Simulation summary

With r2SCAN+rVV10, we obtain for the Al(111)/w-Al0.67Sc0.33N(0001)/Al(111) capacitor in short circuit (8 cation planes thick, ordered alloy with zigzag chains of the rarer cation, fcc Al strained to fit the film, abrupt single-domain model, with 1/3 O added for each outermost cation at its top interface, polarized toward the top interface, planes counted from the interface that the polarization points away from) (remark: not checked against measurements; an electrode reconstructed) a density of states at the Fermi level in cation plane 7 of 0.0059 per eV per cation and a density of states at the Fermi level in cation plane 8 of 0.050 per eV per cation.
With ωB97M-V/SMD//B3LYP-D4 with 12 explicit outer waters, we obtain for the aqueous equilibrium [Sb(OH)3] + NO3⁻ + H⁺ ⇌ [Sb(NO3)(OH)2(H2O)] (ligand, in any protonation state: nitrate) (remark: not checked against measurements, and ωB97M-V/SMD's mean absolute error on binding constants is 1.8 log units) a log10 of the equilibrium constant at 25 °C of -0.1 and a standard Gibbs energy of reaction at 25 °C of 0.7 kJ/mol.
With r2SCAN+rVV10, we obtain for the reaction MoOF4 → MoOF3* + F* at a full inhibitor layer of acetic acid (bound by AcOH → C2H3O2* + ½ H2; 7.4 per nm²) on W(110) (clean surface) (1.48 nm² cell) (remark: not checked against measurements; the inhibitors move aside, over an unknown barrier) a reaction energy (from the separated reactants to the adsorbed products) of -0.83 eV.
With PBEsol on HSE06 geometries, we obtain for a B-site vacancy in BN (#216) (charge -1, spin 1, about Cs symmetry, nucleus: B with 4 N at 1.51 to 1.58 Å, 1.51 Å from the atom with the most spin, mean of 2 alike) (remark: not a gapped ground state in this method) an isotropic ¹¹B hyperfine coupling a of -5.70 MHz, an axial ¹¹B hyperfine coupling b (A∥ = a + 2b) of 1.09 MHz, a quadrupole coupling eQVzz/h of ¹¹B of -0.55 MHz and a net spin on the atom (in its Voronoi cell) of 0.000 electrons.
With transition-state theory on optB88-vdW//r2SCAN+rVV10, we obtain for the reaction [C4H10O3Si]H* + Ru(EtCp)2 → [C4H10O3Si]Ru(EtCp)* + EtCpH (Ru(EtCp)2 = bis(ethylcyclopentadienyl)ruthenium) at a full inhibitor layer of butyltrihydroxysilane (bound by Si(nBu)(OH)3 → SiC4H11O3* + H*; 2.8 per nm²) on methyl-terminated amorphous SiO2 with residual OH (2.8 Si-CH3 and 1.4 OH per nm²), a model of SiOCH (1.45 nm² cell, gas at 10 Pa) (remark: not checked against measurements; one patch of a glass that a learned potential made; the slab may have a lower form; with estimated vibrations) a log10 of the net rate per site in s⁻¹, ignoring competing reactions (150 °C) of -17.6, a log10 of the net rate per site in s⁻¹, ignoring competing reactions (250 °C) of -13.5 and a log10 of the net rate per site in s⁻¹, ignoring competing reactions (350 °C) of -11.2.
Calculations on the aqueous oxidation of the Si-C bond of Si(OH)3-CH2SiH3 (a cluster model of SiC or SiCO) by H2O2 with F⁻ (3 further explicit waters, etchant at 1 mol/L, its parts already together, multistep oxidation) with ωB97M-V/C-PCM//B3LYP-D4 (remark: this method missed its lab check) yield a Gibbs energy of the reactant complex relative to the separated reactants (25 °C) of -0.8 kJ/mol, a Gibbs energy of the intermediate relative to the separated reactants (adduct, 25 °C) of 64.0 kJ/mol, a Gibbs energy of the second transition state relative to the separated reactants (C-O forms, Si-C breaks, O-O breaks and H transfer, 25 °C) of 154.6 kJ/mol and a Gibbs energy of the product complex relative to the separated reactants (25 °C) of -304.1 kJ/mol.
Calculations on bis(ethylcyclopentadienyl)ruthenium adsorbed on a full inhibitor layer of 1,2-ethanedithiol (bound by ethanedithiol → C2H5S2* + ½ H2; 3.2 per nm²), less one molecule per cell, on Ru(0001) (clean surface) (1.57 nm² cell, gas at 10 Pa) with transition-state theory on optB88-vdW//r2SCAN+rVV10 (remark: not checked against measurements; with estimated vibrations) yield a log10 of the equilibrium fractional coverage by the intact molecule, ignoring reactions (250 °C) of -1.6.
With RPBE, we obtain for diffusion of the Si self-interstitial along the (101) twin boundary in MnP-type NiSi (remark: not checked against measurements) a migration barrier (along [-101]) of 0.19 eV.
With RPBE on r2SCAN+rVV10 geometries, we obtain for Co single atom on pristine 1T-phase PtS2 monolayer, free-standing (remark: not checked against measurements; a trap on the path costs more to leave) a barrier to pass through the sheet from where it lands of 1.69 eV.
Calculations on substitutional C at the Ti site 0.6 Å below the Si/Ti-terminated C54-TiSi2(131) surface (axes a < b < c, C relaxes off the site) with r2SCAN+rVV10 on rescaled rev-vdW-DF2 geometries (remark: the same calculation in rev-vdW-DF2 missed its lab check on pure metals; metastable, as a structure with a displaced host atom lies lower) yield a substitution energy (C taken from gaseous CH4 minus 2 H2, Ti returned to solid Ti) of 5.18 eV and a segregation energy (from the like site 4.6 Å deep, negative if this site is favored) of -1.48 eV.
With r2SCAN, we obtain for an O atom (bonded to 1 Ga and 3 Zn; 3.65 Å from the defect) at interstitial H (charge +1; as a hydroxyl; nearest metals In at 2.5 Å, In at 2.7 Å, In at 2.7 Å, Ga at 2.7 Å and Ga at 2.8 Å) in non-crystalline InGaZnO4 (remark: such values missed their lab check; a learned potential made the glass; the sign means little, as η is near 1) a quadrupole coupling C_Q of ¹⁷O of -3.61 MHz and a field-gradient asymmetry η of 0.93.
Calculations on CsCl-type LiPb with RPBE + Boltzmann transport with electron-phonon scattering (remark: the same calculation in r2SCAN missed its lab check; the lattice has imaginary phonons at 295 K in one or more functionals; the phonons aren't converged) yield a phonon-limited resistivity at 295 K of 15.3 μΩ cm and an electron mean free path at 295 K, as ρλ over the phonon-limited resistivity of 5.85 nm.
With ωB97M-V//ωB97X-D3(BJ), we obtain for the gas-phase dissociation MoCl2(PMe3)2 → MoCl(PMe3)2 + Cl (remark: not checked against measurements; a ground state's spin is unsure) a bond dissociation energy at 0 K of 4.69 eV.
Calculations on a single Co atom inserted into an amorphous SiN:H network with 20 at.% H (mean over cells' lowest sites) with HSE06 on r2SCAN geometries (remark: not checked against measurements; the glass is a bond-switching model; the guest binds to a flaw of the glass in some cells; this method may prefer other sites; charge or spin leaves the guest in some cells; an electronic state is unsure; inside a band) yield a transition level above valence band (+3/+2) of -0.13 eV.
Calculations on a Ga atom (with a share of the trapped electrons; neighbours O at 1.88, 1.90 and 1.94 Å; nearest metal Ga at 2.52 Å; 1.66 Å from the defect) at an O vacancy (charge 0; the missing O was bonded to 3 Ga; nearest metals Ga at 1.5 Å, Ga at 1.7 Å, Ga at 2.6 Å, Ga at 3.4 Å and Zn at 3.4 Å) in amorphous In-Ga-Zn-O (In:Ga:Zn = 1:2:1) with r2SCAN (remark: not checked against measurements; a learned potential made the glass; with the core hole its sign may differ) yield an initial-state Ga 1s binding-energy shift (relative to its element's mean in the defect-free film) of 0.20 eV and an initial-state Ga 1s binding-energy shift (relative to the same atom without the defect) of -0.04 eV.
With ωB97M(2)//PBE0-D3(BJ), we obtain for the gas-phase reaction SiCpH3 → SiH3 + Cp (remark: not checked against measurements) a bond dissociation enthalpy at 298 K of 304.5 kJ/mol.
Calculations on a pair made of C substituting for O and an O-site vacancy in monoclinic HfO2 (#14) (charge +1, spin 1/2, on the O site with 4 Hf at a mean 2.20 Å and the O site with 3 Hf at a mean 2.08 Å, about C1 symmetry, nucleus: Hf with 6 O at 2.05 to 2.23 Å and 1 C at 2.34 Å, 2.34 Å from the atom with the most spin) with HSE06 (remark: this charge is never the stable one; the isotropic part lacks core polarization) yield an isotropic ¹⁷⁷Hf hyperfine coupling a of 81.0 MHz and an axial ¹⁷⁷Hf hyperfine coupling b (A∥ = a + 2b) of 12.3 MHz.
Calculations on one N2 molecule in SiCO glass without hydrogen (carbon content 9 at.%, represented by Si42C10O64) (at one cell's lowest site, centred 3.26 Å from the nearest atom of the undisturbed glass, closest contact N to O 3.16 Å) with r2SCAN on r2SCAN+rVV10 geometries (remark: not checked against measurements; the glass is a bond-switching model; for the intact gas, which may also react with the glass) yield a solution energy (from the free gas, negative if bound) of -0.09 eV.
Calculations on MoO2Cl(a) → MoO2(a) + Cl(a) on the Mo(110) facet with RPBE//rev-vdW-DF2 (remark: the saddle is mainly another motion than the bond's breaking) yield an activation barrier from the adsorbed reactant of 0.13 eV.
Calculations on the gas-phase reaction MnCp(CO)2(PEt3) → MnCp(CO)(PEt3) + CO with a collision-limit estimate on PBE0-D3(BJ) (remark: not checked against measurements; the functionals disagree widely) yield a log10 of an upper bound on the high-pressure rate constant in s⁻¹ (200 °C) of -1.6, a log10 of an upper bound on the high-pressure rate constant in s⁻¹ (300 °C) of 2.1 and a log10 of an upper bound on the high-pressure rate constant in s⁻¹ (400 °C) of 4.7.
With transition-state theory with Eckart tunneling on ωB97M-V//ωB97X-D3(BJ), we obtain for the gas-phase protolysis Cu(acac)2 + HCOOH → Cu(HCOO)(acac) + Hacac (Hacac: acetylacetone (enol), acac: acetylacetonate) (remark: this method missed its lab check on rates; overstated, as the saddle lies below the reactants) a log10 of the rate constant in cm³ molecule⁻¹ s⁻¹ (100 °C, high-pressure limit) of -14.6, a log10 of the rate constant in cm³ molecule⁻¹ s⁻¹ (200 °C, high-pressure limit) of -14.6, a log10 of the rate constant in cm³ molecule⁻¹ s⁻¹ (300 °C, high-pressure limit) of -14.6 and a log10 of the rate constant in cm³ molecule⁻¹ s⁻¹ (400 °C, high-pressure limit) of -14.6.
Calculations on the gas-phase dissociation Si(vinyl)Cl2⁻ → Si(vinyl)Cl + Cl⁻ with ωB97M-V//ωB97X-D3(BJ) (remark: not checked against measurements) yield a dissociation energy at 0 K of 1.94 eV.
Calculations on an Ir interstitial defect in beta-Si3N4 (net spin 1 μB at charge 0 and 0 μB at charge -1) with HSE06 (remark: the carrier changes its orbital on the way; such barriers missed their lab check, and real ones can be far lower) yield a classical capture barrier from the configuration-coordinate curves (electron capture at charge 0) of 0.52 eV, a Marcus capture barrier (electron capture at charge 0) of 0.18 eV and a Marcus capture barrier (hole capture at charge -1) of 0.57 eV.
With r2SCAN, we obtain for an O atom (bonded to 3 In and 1 Ga; 2.05 Å from the defect) at an O vacancy holding two H (charge +2; as one H on metal and a hydroxyl; the missing O was bonded to 2 In and 2 Zn; nearest metals In at 2.0 Å, Zn at 2.2 Å, In at 2.4 Å, Zn at 2.7 Å and Zn at 3.1 Å) in amorphous In-Ga-Zn-O (In:Ga:Zn = 3:1:1) (remark: not checked against measurements; a learned potential made the glass; without the cell's charged background, about 0.2 eV higher per unit of positive charge; with the core hole its sign may differ) an initial-state O 1s binding-energy shift (relative to its element's mean in the defect-free film) of 0.51 eV and an initial-state O 1s binding-energy shift (relative to the same atom without the defect) of 0.23 eV.
With RPBE//r2SCAN+rVV10, we obtain for the etch step (*C)3SiH + HF(g) + H2O(g) → (*C)3SiF + H2(g) + H2O(g) (HF replacing H, with H2O as the proton's relay) on 4H-SiC(0001), with one H on each top Si atom (0.98 nm² cell) (remark: r2SCAN+rVV10 missed its lab check on barriers; on the hexagonally stacked one of this polytype's two terraces) an activation barrier (from the adsorbed state) of 1.88 eV, a transition-state energy (relative to the separated reactants) of 1.59 eV and a reverse barrier (from the adsorbed products) of 2.74 eV.
Calculations on the aqueous cleavage of the Si-F bond of Si(OSiH3)2(OH)-F (a cluster model of fluorinated SiO2) by acid hydrolysis with H3O⁺ (3 further explicit waters, etchant at 1 mol/L, associative path) with r2SCAN-D4/SMD//B3LYP-D4 (remark: this method missed its lab check; probably too high, as the hydronium must stay beside the bond) yield a Gibbs energy barrier at 25 °C (largest rise from the reactants or any minimum reached first) of 86.6 kJ/mol and a log10 of the Eyring rate per bond in s⁻¹ (25 °C, 1 mol/L of etchant) of -2.4.
With HSE06 on r2SCAN geometries, we obtain for an O atom (bonded to 4 In; 2.60 Å from the defect) at an O vacancy holding one H (charge +1; as H on metal; the missing O was bonded to 4 In; nearest metals In at 1.9 Å, In at 2.3 Å, In at 2.3 Å, In at 2.4 Å and In at 3.8 Å) in amorphous In-Ga-Zn-O (In:Ga:Zn = 5:1:6) (remark: such values missed their lab check; a learned potential made the glass) a quadrupole coupling C_Q of ¹⁷O of 3.06 MHz.
With r2SCAN, we obtain for Er-doped layered hexagonal AlN (8.33% of cation sites, layers held flat) (stress-free, one quasi-random Al44Er4N48 cell) (remark: not checked against measurements) a lattice constant a of 3.349 Å and a lattice constant c of 4.241 Å.
Calculations on RP Sr3Zr2O7 ((001) film at +2% biaxial strain, space group Cmc21, the ideal Ruddlesden-Popper cell's axes a ≤ b) with LDA (remark: the same calculation in r2SCAN+rVV10 missed its lab check; r2SCAN+rVV10 missed a lab check of how strain shifts anatase's soft mode) yield a soft-mode frequency along a of 127 cm-1, a soft-mode frequency along b of 127 cm-1, a soft-mode frequency along c of 153 cm-1, a soft-mode share of the ionic permittivity along a of 0.22, a soft-mode share of the ionic permittivity along b of 0.22 and a soft-mode share of the ionic permittivity along c of 0.23.
Calculations on a surface O atom (bonded to 2 Ti, and to Hf of the adsorbate; level with the adsorbate-free surface's top heavy atom; one of 2 alike) beside the adsorbed product of the step Hf(NMe2)4 → Hf(NMe2)3* + NMe2* on bare anatase TiO2(101) (coverage 0.86 per nm²) with PBEsol ΔSCF on r2SCAN+rVV10 geometries (remark: its lab check passed, but had no case like this; the product may have lower forms) yield a core-level O 1s binding energy (from the vacuum level of the adsorbate-free surface, calibrated to one measured line) of 535.71 eV and a core-level O 1s binding-energy shift (relative to the substrate's own line) of 0.04 eV.
With ωB97X-D3(BJ), we obtain for gaseous GeH3Me⁺ (doublet, in loosely held pieces, cation of: methylgermane) a zero-point energy of 1.550 eV, a lowest harmonic wavenumber of 112 cm-1 and a highest harmonic wavenumber of 4057 cm-1.
With dielectric-dependent range-separated hybrid r2SCAN, we obtain for substitutional Ni on the Pt site in freestanding 1T-PtS2 monolayer (remark: the defect holds the carrier little better than the perfect sheet does; such values missed their lab check) a transition level above valence band (-1/-2) of 3.21 eV, a transition level below conduction band (-1/-2) of -0.05 eV and a transition level relative to the vacuum level (-1/-2) of -4.05 eV.